Nb2VRh (space group P4/mmm), +4.5% biaxial strain in (001), no Poisson relaxation by r²SCAN → lowest optical phonon at the zone centre (negative if imaginary) 97.82 cm⁻¹
MgZnO2 (space group P-6m2) by DFT-LDA → volume 10.9 Å³ per atom
Zr2SSeTe2 (space group P3m1), +0.5% uniaxial strain parallel to [11-20] by r2SCAN+D3(BJ)-ATM → volume 27.9 Å³ per atom
Hf4GaPbAs6 (space group I-42m) by GGA-PBEsol → energy of formation -0.61 eV per atom